{"formula": "SZr3", "sg": "Cmcm, no. 63", "case": "bromine-for-sulfur substitution (Br_S), 1 of 6 replaced", "xc": "PBEsol", "DOS within ~0.4 eV of E_F [states/eV per atom]": 0.732}
{"formula": "N4NbTiZr2(110) slab", "sg": "P4mm, no. 99", "case": "slab thickness = 4.4 Å", "xc": "PBEsol", "DOS within ~0.2 eV of E_F [states/eV per atom]": 0.582}
{"formula": "lithium metasilicate(110) slab", "sg": "Cmc21, no. 36", "case": "slab thickness = 9.3 Å", "xc": "SevenNet-l3i5 (machine-learned potential)", "γ_surf [J/m^2]": 0.9}
{"formula": "Al4As6GaIn", "sg": "P3m1, no. 156", "case": "neutral arsenic antisite on the indium site (As_In), cell size N_atoms = 48", "xc": "r2SCAN0", "computed widest DOS gap near the Fermi level E_F [eV]": 1.542, "computed gap between the highest occupied and lowest unoccupied levels [eV]": 1.542}
{"formula": "Al3GaP2Sb2(010) slab", "sg": "Cm, no. 8", "case": "slab thickness = 4.1 Å", "xc": "r2SCAN", "electron affinity (EA) [eV]": 3.7}
{"formula": "InNi3Sn2", "sg": "P6/mmm, no. 191", "case": "gallium-for-indium substitution (Ga_In), 1 of 6 replaced", "xc": "PBEsol", "substitution energy [eV]": -0.1}
{"formula": "In3Ni2", "sg": "P-3m1, no. 164", "case": "bismuth-for-indium substitution (Bi_In) (11-fold site), 1 of 18 replaced", "xc": "HISS", "remark": "doubtful: the average over energy may be far from the value at the Fermi level itself, and can even change the other way", "DOS within ~0.4 eV of E_F [states/eV per atom]": 0.239}
{"formula": "Ge3Si", "sg": "P21/m, no. 11", "xc": "HSEsol", "computed energy band gap [eV]": 0.7}
{"formula": "AlGa3Hf8N4", "sg": "R-3m, no. 166", "xc": "r2SCAN", "ΔE_f [eV atom⁻¹]": -1.2}
{"formula": "zinc-blende aluminum arsenide(110) slab", "sg": "F-43m, no. 216", "case": "slab thickness = 16.1 Å", "xc": "r2SCAN", "IP [eV]": 5.6, "measured": "AlAs (F-43m): ionisation energy = 6 eV"}
{"formula": "Fe2RhZr3", "case": "film with its surfaces parallel to the (110) planes, ~9 Å thick ({110} of the parent cubic lattice), outermost Fe replaced by Ni", "xc": "PBEsol", "mean nearest-neighbor separation [Å]": 2.615, "height difference Δz between the highest and lowest atoms [Å]": 6.925, "substituent–host nearest-neighbor distance in the film [Å]": 2.534}
{"formula": "N4Nb3Zr", "sg": "P-6m2, no. 187", "case": "boron-for-nitrogen substitution (B_N) (next to 6 Nb), 1 of 16 replaced", "xc": "HSE06", "substitution energy [eV]": 1.8}
{"formula": "Al2Ti3", "sg": "R-3m, no. 166", "case": "tantalum-for-titanium substitution (Ta_Ti) (next to 6 Al and 8 Ti), 1 of 21 replaced", "xc": "SevenNet-l3i5 (machine-learned potential)", "substitution energy [eV]": 0.1}
{"formula": "Y2Co2Ga", "sg": "Cmmm", "case": "(100) surface, 7.4 Å film", "xc": "PBEsol", "mean nearest-neighbor separation [Å]": 2.445, "separation of the film's two opposite outermost atomic planes [Å]": 5.511, "minimum interatomic distance [Å]": 2.207}
{"formula": "C6CrNb2Ta3", "sg": "P3m1, no. 156", "case": "manganese-for-chromium substitution (Mn_Cr), 1 of 4 replaced", "xc": "r2SCAN", "DOS within ~0.4 eV of E_F [states/eV per atom]": 0.317, "spin polarization around the Fermi energy [%]": -1.64, "total spin moment per cell [μB]": 9.245, "maximum spin magnetic moment on a single atom [μB]": 2.826}
{"formula": "Bi5SbS2Te7", "sg": "Cm", "xc": "rVV10", "atomic volume [Å3/atom]": 34}
{"formula": "molybdenum ditelluride", "sg": "P-6m2, no. 187", "case": "two-dimensional crystal, 3 ML", "xc": "HSE06", "remark": "doubtful", "harmonic mean of the directional hole effective masses [m0]": 2.045}
{"formula": "AsSc2Sn", "sg": "R-3m, no. 166", "case": "titanium-for-scandium substitution (Ti_Sc), 1 of 14 replaced", "xc": "BEEF-vdW", "DOS within ~0.4 eV of E_F [states/eV per atom]": 0.440}
{"formula": "Nb3B4", "sg": "C2/m", "case": "V substituting for Nb (7-fold site), 1 in 15", "xc": "HSE06", "substitution energy [eV]": 0.2}
{"formula": "AgCu3", "sg": "Imma, no. 74", "xc": "HSE12s", "DOS within ~0.2 eV of E_F [states/eV per atom]": 0.233}
{"formula": "1T-niobium ditelluride", "case": "zirconium-for-niobium substitution (Zr_Nb), 1 of 9 replaced", "xc": "r2SCAN+SOC", "remark": "doubtful: it includes the strain energy of another functional's geometry", "substitution energy [eV]": -1.5}
{"formula": "delta′-Ti2N", "sg": "I41/amd", "case": "(101) surface, 14.9 Å film", "xc": "LDA", "work function φ [eV]": 2.7}
{"formula": "BrCsHgI2", "sg": "P21/m, no. 11", "xc": "r2SCAN+D4", "remark": "doubtful: it includes the strain energy of another functional's geometry", "ΔE_f [eV atom⁻¹]": -1.2}
{"formula": "MnAs2F12", "sg": "P-1", "case": "sheet, 2 layers", "xc": "r2SCAN+rVV10", "IP [eV]": 8.6}